Computed values

Crystal	Case	Theory	Remark	log10(k_f/s⁻¹) at 200 °C	log10(k_f/s⁻¹) at 300 °C	log10(k_f/s⁻¹) at 400 °C	log10 of the backward rate constant in site⁻¹ s⁻¹ at 300 °C and unit coverages	log10 of the reactive sticking coefficient at 300 °C
Zn(C2H5)–acac bond cleavage in Zn(C2H5)(acac)*, leaving Zn(C2H5)* and acac*, on Ru(0001)	acac: acetylacetonate	harmonic transition-state theory on optB88-vdW//rev-vdW-DF2	the same calculation in rev-vdW-DF2 missed its lab check on barriers	11.8	12.0	12.1	9.9	0.0